elementary step CCHCHCHC* → CHCHCHC* + C* on the Si termination of C49-TiSi2(021) in the a < c < b cell setting by rev-vdW-DF2 (remark: this method missed its lab check) → activation barrier relative to the adsorbed reactant 1.02 eV
(21-31) twin boundary in hcp Ru with Si solute, 1 solute atom per 0.93 nm² by r2SCAN (remark: not checked against measurements; the host has moments that may be an artifact) → free surface segregation energy E_seg (bulk Ru substitutional reference, as-cleaved solute site, exothermic negative) -1.27 eV